Mg4CdTe5 (R3m) was studied in PET-MAD-S 1.6 (machine-learned potential), where its bulk modulus equals 36 GPa.

Within PBEsol, intermetallic Fe2CoNi3 (P2/m) is found to have an enthalpy of formation of 0.0 eV/atom.

intermetallic Y3Ni2Cu (P4/mmm) was studied in r²SCAN, where its softest optical mode frequency at q = 0 (negative if unstable) equals 60.82 cm-1.

intermetallic WRuCoNi (Pmmm) (under biaxial strain of +3% in the (001) plane) was studied in PBEsol, where its cell volume per atom equals 13 A^3/atom.

Within PET-MAD-S 1.6 (machine-learned potential), Fr2CsI3Cl6 (C2/m) is found to have a bulk modulus of 18 GPa.

Within r2SCANh, CdZn5S4Te2 (P3m1) is found to have a cell volume per atom of 23 A^3/atom.

tin lead silicide (Sn2PbSi5) (P-42m) was studied in PBEsol, where its C33 equals 100.7 GPa, its C44 equals 48.09 GPa, its polycrystalline Poisson's ratio ν (Hill average) equals 0.250, its longitudinal acoustic velocity (polycrystalline average) equals 4.925 km s⁻¹, its transverse wave speed c_T in a polycrystalline solid equals 2.842 km s⁻¹ and its Debye temperature from elastic constants equals 319.0 K.

Within r²SCAN, Ba2PdH4 (I4/mmm) is found to have a softest optical mode frequency at q = 0 (negative if unstable) of 70.06 cm-1.